Compound	Space group	Theory	Remark	net magnetic moment μ [Bohr magnetons per atom]
Y12Co7	Im-3	r2SCAN	-	0.05
rhombohedral SrBiO3	R-3, rhombohedral	r2SCAN+U	-	0.00
tetragonal Ti4NiP	P4/mcc, tetragonal	r2SCAN	-	0.00
TiNBr	Pca21	r2SCAN+rVV10	-	0.00
orthorhombic Co2NCl	Pna21, orthorhombic	r2SCAN+rVV10	-	0.00
cubic DyPtAuIn	F-43m, cubic	PBE	4f moments left out	0.00
tetragonal AlSbO4	I41md, tetragonal	r2SCAN+rVV10	-	0.00
hexagonal CaSnN2	P63/mmc, hexagonal	r2SCAN	-	0.00
tetragonal BaMnO2	P4/mmm, tetragonal	r2SCAN+rVV10	-	0.00
orthorhombic La4Ni2O9	C222, orthorhombic	r2SCAN	-	0.00
orthorhombic Al2B2P2O11	Imm2, orthorhombic	PBE	-	0.00
hexagonal SrIn2As2	P63/mmc, hexagonal	r2SCAN	-	0.00
orthorhombic SrAl2S4	Fdd2, orthorhombic	r2SCAN	-	0.00
rhombohedral SrAl2O(BO3)2	R-3c, rhombohedral	HSE06	-	0.00
orthorhombic RbZnAlF6	Imma, orthorhombic	r2SCAN	-	0.00
rhombohedral KLi6AsSe2	R-3m, rhombohedral	r2SCAN	-	0.00
MnVO4	P21/c	r2SCAN+U	-	0.67
KBaTa2S6	P-3m1	PBEsol	-	0.00
orthorhombic POBr3	Pnma, orthorhombic	r2SCAN+D4	-	0.00
rhombohedral LiAuBr2	R-3m, rhombohedral	r2SCAN+D4	-	0.00
tetragonal Mg2SiSe4	I-42m, tetragonal	HSEsol	-	0.00
AlHTe	P213	r2SCAN	-	0.00
rhombohedral Nb5S8	R3m, rhombohedral	PBE	-	0.08
AgVF8	P-1	r2SCAN+U	-	0.00
orthorhombic GdPtSn	Pnma, orthorhombic	r2SCAN	the magnetic order is undecided	0.00
rhombohedral Mg2H3(BH4)	R-3m, rhombohedral	r2SCAN	-	0.00
monoclinic Cs2KNiO3	P21/m, monoclinic	r2SCAN	-	0.00
monoclinic NpPt2Ge2	P21/c, monoclinic	r2SCAN	-	0.00
Na2CaCuF7	Imma	r2SCAN	-	0.00
trigonal KSrTaO4	P3m1, trigonal	HSE06	-	0.00
RbTlAu2I4	P2/m	r2SCAN+rVV10	-	0.00
Cs2ZnMnF6	P4/mmm	r2SCAN+U	-	0.00